Calculated properties

## polar orthorhombic (Pca21) Hf0.5Zr0.5O2 with Yb on 6.25% of the cation sites and compensating vacancies on 1.56% of the O sites, all stresses relaxed to zero, one SQS model Hf15Zr15Yb2O63, homogeneous (not domain-wall) switching with polar and spacer layers swapped
LDA results
remark: not checked against measurements
barrier height for polarization switching: 44.0 meV per formula unit
end-point energy difference of the switching path (final minus initial) at fixed dopant arrangement: 16.3 meV per formula unit
half the switched polarization along c: 51.6 μC/cm2

## Au (gold) (Fm-3m, no. 225), exchange of a solute Ga atom with a neighboring Au vacancy, jump vector (0, 0.5, 0.5) in fractional coordinates, jump length 2.92 Å
r2SCAN + a wind-force scattering model results
remark: this method missed its lab check
wind effective charge–resistivity product K for current along the hop direction (negative if the atom is pushed with the electrons): -211 micro-ohm cm

## gaseous [Mg(iBu)2]2
PBE0-D3(BJ) results
molecular dipole: 1.60 D
HOMO level: -5.95 eV
theoretical E_gap (HOMO-LUMO): 5.38 eV
zero-point correction: 1264.8 kJ/mol
standard entropy S° at 298 K: 740 J/(mol K)
harmonic IR peak position of the most intense band: 3088 cm⁻¹

## amorphous oxide with a metal composition of In:Ga:Zn = 3:1:2, In atom (bonded to 5 O at 2.05 to 2.32 Å), pristine structure from quench run 1
HSE06 on r2SCAN geometries results
remark: such values missed their lab check, which had only other elements; a learned potential made the glass
¹¹⁵In C_Q: -456 MHz

## oxygen vacancy (V_O) close to the interface between amorphous SiO2 and amorphous InGaZnO4, interface 1, depth 1.3 Å into a-InGaZnO4, CN(Ga) = 1, CN(In) = 2
HISS results
remark: one site in one model; one charge is only metastable; the glass itself may hold the carrier; not converged with the cell's size; a lower structure may be missing; the same calculation in HSE06 missed its lab check
(+2/+1) charge transition level above the VBM of amorphous InGaZnO4: 4.04 eV

## Lu-doped rocksalt GaN with 4.17% of the cation sites substituted, fully relaxed Ga46Lu2N48 supercell, one special quasi-random structure
r2SCAN+rVV10 results
average Bader charge of Ga: 1.75 e
average Bader charge of Lu: 2.00 e
average Bader charge of N: -1.76 e

## gas-phase dissociative ionization e⁻ + InH(OEt) → In(OEt) + H⁺ + 2 e⁻
r2SCAN-D4//ωB97X-D3(BJ) results
remark: not checked against measurements
0 K thermochemical limit for the reaction: 14.63 eV

## aqueous reaction HF + [Si(OH)3(OB(OH)3)]⁻ → [B(OH)4]⁻ + SiF(OH)3, 1 M in pure H2O, no dissociation, no explicit solvent waters
r2SCAN-D4/SMD//B3LYP-D4 results
remark: ωB97M-V favors borates' fluorination far too much, to judge by measurements; the continuum hydrates HF too weakly; continuum solvation is poor at so high a charge
ΔG_rxn at 25 °C: -24.3 kJ/mol

## fragmentation of a free YF molecule into atomic yttrium and the F⁻ anion upon electron capture
B2GP-PLYP-D3(BJ)//ωB97X-D3(BJ) results
remark: not checked against measurements; an atom's spin-orbit lowering may be too small
0 K thermochemical limit for the reaction: 3.57 eV

## gas-phase dissociation GaCl3(thf)⁺ → GaCl3 + THF⁺, thf: tetrahydrofuran
ωB97M-V//ωB97X-D3(BJ) results
remark: not checked against measurements
energy of dissociation at 0 K: 0.44 eV

## clean (111) surface of platinum, reaction HfCl4 → HfCl3* + Cl* at a full inhibitor layer of bis(dimethylamino)dimethylsilane (bound by SiMe2(NMe2)2 → SiC6H17N2* + ½ H2; 1.2 per nm²), less one molecule per cell,, simulation cell cross-section 1.67 nm²
optB88-vdW//r2SCAN+rVV10 results
remark: not checked against measurements
reaction energy to the adsorbed products, relative to the separated reactants: -1.84 eV

## second transition state in the aqueous cleavage of the Si-H bond of Si(SiH3)2F-H (a cluster model of silicon) by OH⁻, 3 further explicit waters, etchant at 1 mol/L, associative path; at this point: Si-H breaks and 2 H transfers
ωB97M-V/SMD//B3LYP-D4 results
Wiberg index of the scissile Si–H bond to the leaving group: 0.19
IAO partial charge of the central Si: 1.05 e
intrinsic atomic orbital (IAO) charge of the departing hydrogen: -0.30 e

## gas-phase protolysis Ir(MeCp)(chd) + HCl → Ir(chd)Cl + MeCpH, MeCpH: 1-methylcyclopentadiene, chd: 1,3-cyclohexadiene
ωB97X-D3(BJ) results
activation entropy ΔS‡ at 298 K and 1 bar for the singlet pathway from isolated reactants: -146.9 J/(mol K)
ΔE_ZPE (singlet TS minus separated reactants): 7.3 kJ/mol

## P at the bcc W Σ9 (114)[1-10] symmetric tilt GB, areal solute density 1/0.85 nm⁻²
PBEsol results
remark: only its sign in r2SCAN was checked against measurements
Rice-Wang ΔW_sep per solute, no solute migration to a better surface site after cleavage (< 0 embrittling): -1.18 eV

## low-density amorphous InGaZnO4 (5.24 g/cm³), O atom (of those within 4 Å) whose 1s level changes most at an O vacancy (charge 0)
r2SCAN with half a core hole results
remark: such values missed their lab check; a learned potential made the glass; some sites include a lasting rearrangement of the glass
average defect-induced shift in the oxygen K-edge absorption onset over 17 sites, each referenced to the same atom without the defect: -0.33 eV
minimum signed shift among 17 sites of the O K-edge NEXAFS onset from that of the same atom in the defect-free cell: -0.86 eV
chemical shift of the O K absorption edge onset relative to the same atom with no defect (top of the range over 17 sites): 0.65 eV
1σ dispersion of the change in onset position of the oxygen K absorption edge over 17 sites: 0.38 eV
O K-edge XAS onset shift vs. the same atom without the defect (mean of the 4 sites with 1 In and 2 Ga nearest neighbors): -0.25 eV
shift of the onset of the O K-edge absorption (relative to the same atom without the defect, mean over the 3 sites where it's bonded to 1 In, 1 Ga and 1 Zn): -0.28 eV

## amorphous oxide with a metal composition of In:Ga:Zn = 1:3:2, Ga atom (bonded to 4 O; 3.22 Å from the defect) at an O vacancy holding one H (charge +1; as H on metal; the missing O was bonded to 1 In, 1 Ga and 2 Zn; nearest metals Ga at 1.8 Å, Zn at 1.9 Å, In at 2.4 Å, Zn at 2.6 Å and Ga at 3.6 Å)
HSE06 on r2SCAN geometries results
remark: such values missed their lab check; a learned potential made the glass
⁷¹Ga NMR quadrupolar coupling parameter C_Q: 15.4 MHz

## alpha-quartz SiO2 (P3221), B on Si's site next to interstitial Cu, charge +1, spin 1/2, about C1 symmetry
HSE06 results
net unpaired spin on all boron atoms combined: 0.00 electrons
net unpaired spin on all copper atoms combined: 0.76 electrons
net unpaired spin on all oxygen atoms combined: 0.23 electrons
net unpaired spin on all silicon atoms combined: 0.01 electrons

## one He atom on free-standing monolayer 1T-HfS2 with one S vacancy in the upper face
HSE06-D3(BJ) on r2SCAN+rVV10 geometries results
remark: r2SCAN+rVV10 missed its lab check on the few such cases measured; partly strain, at r2SCAN+rVV10's lattice constant
ΔE_TS for permeation (vs. free gas): 2.22 eV
barrier to pass through the sheet from its physisorption well on the upper side: 2.25 eV

## O on Se's site beside O on Se's site across the layer in free-standing monolayer 2H-WSe2
rev-vdW-DF2 results
remark: a lower bound, as the guest's own compounds aren't counted; not checked against measurements
defect formation energy in the neutral charge state, W-rich limit, O2 gas as the O reservoir: -5.34 eV
defect formation energy in the neutral charge state, Se-rich limit, O2 gas as the O reservoir: -3.86 eV

## surface reaction CH3CCHC(CH3)O_ads → CH3CCHCCH3_ads + O_ads on Al3Sc(111), Al/Sc termination
RPBE//rev-vdW-DF2 results
remark: not checked against measurements
energy of reaction with all species adsorbed separately: -1.49 eV

## single O adatom on clean GaN(10-10)
transition-state theory on rev-vdW-DF2 with r2SCAN+rVV10's prefactor results
remark: the same calculation in r2SCAN+rVV10 missed its lab check on barriers
jump rate per path in the next-easiest direction after the easiest at 25 °C: 9.3e-11 s⁻¹
jump rate per path in the next-easiest direction after the easiest at 100 °C: 4.4e-06 s⁻¹
jump rate per path in the next-easiest direction after the easiest at 250 °C: 0.98 s⁻¹
jump rate per path in the next-easiest direction after the easiest at 400 °C: 910 s⁻¹

## aqueous [NiI(H2O)5]⁺ ion, triplet state, octahedral geometry
B3LYP-D4/C-PCM with no outer waters results
highest harmonic frequency: 3825 cm⁻¹

## aqueous half-reaction [RuF3(H2O)3] + e⁻ ⇌ [RuF3(H2O)3]⁻
r2SCAN-D4/SMD//B3LYP-D4 with 12 explicit outer waters results
remark: the method's mean absolute error on like measurements is 0.30 V
standard potential E° vs. SHE: -0.84 V

## layered hexagonal (held flat) GaN with Er on 4.17% of the cation sites, stress-free, one quasi-random Ga46Er2N48 cell
HSE06 on r2SCAN+rVV10 geometries results
remark: not checked against measurements; 4f levels left out
valence band offset relative to the wurtzite phase (anion-aligned): 0.58 eV
ΔCBM vs. wurtzite, anion alignment: -0.04 eV

## oxygen vacancy in amorphous mixed In–Ga oxide, metal ratio In:Ga = 1:5, N = 180 atoms, sample 5, E_F − E_CBM = 0, with respect to ½O2
HSE06 results
remark: a learned potential made the glass; not checked against measurements; corrected for the glass's own relaxation
formation energy at the most stable site in charge state +2: 3.02 eV
formation energy at the most stable site in charge state 0: 2.54 eV

## 0.5 ML O(3-fold hollow)/Mo(110)-(2×1), surface Mo atom (bonded to 2 O and 10 Mo, and to Cl of the adsorbate; 1.2 Å below the adsorbate-free surface's top heavy atom) beside intact adsorbed HfCl4, adsorption density 0.89 nm⁻²
RPBE ΔSCF on r2SCAN+rVV10 geometries results
remark: its lab check passed, but had no case like this; at best metastable, as a reacted form is lower
E_B(Mo 3d5/2) (E_F = 0, calibrated to one experimental line): 228.19 eV
Mo 3d5/2 CLS relative to the substrate component: 0.29 eV

## Ru(Me-amd)2(CO) adsorbed on Ru(0001), Me-amd: N,N'-dimethylacetamidinate
RPBE//rev-vdW-DF2 results
remark: the same calculation in rev-vdW-DF2 missed its lab check
energy of formation from Ru(s), CH4(g), NH3(g), H2O(g) and H2(g): 13.10 eV

## TiN(111) terminated by a full O overlayer where the next N plane would sit, with one H per three O, reaction O-H* + HfCl4 → O-HfCl3* + HCl, A = 0.93 nm², P = 10 Pa
transition-state theory on r2SCAN+rVV10 results
remark: this method missed its lab check on sticking probabilities; a higher saddle may lie on the way; includes a surface proton's move; other bonds change too
E_a(from adsorbed state, 250 °C) in the Arrhenius rate law: 0.20 eV
log10 of the forward prefactor in s⁻¹ at 250 °C, with the adsorbed state as the initial state: 12.5
log10 of the rate constant from the adsorbed state in s⁻¹ at 250 °C: 10.6

## the 180° domain wall on (100) in polar orthorhombic (Pca21) Hf0.5Zr0.5O2, with the tetragonal pattern reversed and the polar layers in register, cations ordered in planes that alternate along c, at -2% biaxial strain across the polar axis
HSE06 on r2SCAN+rVV10 geometries results
remark: not checked against measurements
theoretical band-gap energy (of a single domain, on the supercell's k-mesh): 5.64 eV
theoretical band-gap energy (with the walls, on the supercell's k-mesh): 5.50 eV
VBM shift relative to a single domain: 0.11 eV
change in conduction band minimum from the single-domain value: -0.04 eV

## reaction Rh(C2H4)2Cp(g) + 5/2 CH3OH(g) → Rh(s) + 2 C2H4(g) + 5/2 HCHO(g) + 5/2 C2H2(g) + 5/2 H2(g)
ωB97M-V with measured sublimation enthalpies results
remark: this method missed its lab check
change in enthalpy on reaction, ΔH, at 298 K: 7.01 eV

## 4H-silicon carbide, complex formed by H in an interstitial position and Si-site P (H_i–P_Si), at the h site of Si, total magnetic moment 1 μ_B for q = +1 and 0 μ_B for q = 0, metastable configuration for q = 0
DD-r2SCAN results
remark: one charge is never the lowest (negative U); from an extrapolated curve; such barriers missed their lab check, and real ones can be far lower
classical e⁻ capture barrier (CCD curve crossing, q_initial = +1): 1.42 eV

## cubic yttrium oxide, Y-site Al (Al_Y), 8a site, CN = 6 (O), d_avg = 2.28 Å
r²SCAN results
d_min(Al–O), q = +3: 1.77 Å
Al dopant offset from the lattice site at q = +3: 0.63 Å
d_min(Al–O), q = +1: 1.93 Å
Al dopant offset from the lattice site at q = +1: 0.14 Å
d_min(Al–O), q = 0: 2.03 Å
Al dopant offset from the lattice site at q = 0: 0.01 Å